{"compound": "clausthalite (lead monoselenide)", "system": "neutral antisite lead on the selenium sublattice (PbSe), 32-atom supercell, Pb-rich conditions", "method": "SevenNet-0 (machine-learned potential)", "ΔEf [eV]": 0.6}